DFT results

When C solute at the Σ5(210)[001] STGB in fcc Au (one solute atom per 0.76 nm²) is calculated with r²SCAN (remark: not checked against measurements), the bulk-to-free-surface segregation energy of an interstitial solute in Au, solute left as cleaved (negative ⇒ segregation favoured) is -0.99 eV.